ωB97M-V//ωB97X-D3(BJ) run on gaseous RuH(iPr-amd)(CO)2, name: dicarbonyl(N,N'-diisopropylacetamidinato)hydridoruthenium finished: N 2p AO contribution to the ionized MO (vertical ionization) = 76 %, Ru 4d AO contribution to the ionized MO (vertical ionization) = 10 %, C 2p AO contribution to the ionized MO (vertical ionization) = 8 %, r.m.s. radius of the orbital that loses an electron on vertical ionisation = 1.9 Å
ωB97M-V//ωB97X-D3(BJ) run on gaseous SbMe2(NHtBu), name: (tert-butylamido)dimethylantimony finished: N 2p AO contribution to the ionized MO (vertical ionization) = 71 %, C 2p AO contribution to the ionized MO (vertical ionization) = 15 %, Sb 5p AO contribution to the ionized MO (vertical ionization) = 4 %, r.m.s. radius of the orbital that loses an electron on vertical ionisation = 1.7 Å